DFT results

cubic BaSrHgSn (space group F-43m), (1 1 1) surface | r2SCAN | surface energy γ: 0.5 J m⁻²
BaY2Be2As4 (space group R-3m) | r2SCAN+rVV10 | magnetic moment: 0.0 μB/atom